First-principles data

We ran r2SCAN+rVV10 on the reaction Si-C + NH3 → Si-NH2 + H-C of one molecule with one Si-C bond in hydrogenated amorphous silicon carbonitride (SiCN:H) with 39% H (modelled as Si36N22C28H54) (at one 1.85 Å bond picked as typical, with the attacked Si bonded to 1 H, 1 N and 2 C, and the leaving C to 1 H and 3 Si at angles of 106°, 110° and 116° to the bond) (remark: this method missed its lab check on reaction energies; the glass is a bond-switching model) and found that its change in Gibbs free energy on reaction at 1 bar per gaseous species and 25 °C is 1.64 eV, its change in Gibbs free energy on reaction at 1 bar per gaseous species and 400 °C is 2.25 eV and its change in Gibbs free energy on reaction at 1 bar per gaseous species and 900 °C is 3.01 eV.
When the reaction Si-CH3 + HF → Si-F + CH4 of one molecule with one Si-CH3 bond in low-k organosilicate glass (SiCOH) with a 2:3 CH3:Si ratio (Si27C18O45H54 supercell) (a single 1.83 Å bond, picked for its low TS energy, between the attacked Si (bound to 3 O, 1 C) and the leaving C (bound to 3 H, 1 Si, angles to the bond 109°, 110°, 113°)) is calculated with r2SCAN+rVV10 (remark: this method missed its lab check on reaction energies; the glass is a bond-switching model), the G(products) − G(reactants) at 25 °C with the by-product in the gas phase and each gas at 1 bar is -1.54 eV, the G(products) − G(reactants) at 400 °C with the by-product in the gas phase and each gas at 1 bar is -1.50 eV and the G(products) − G(reactants) at 900 °C with the by-product in the gas phase and each gas at 1 bar is -1.42 eV.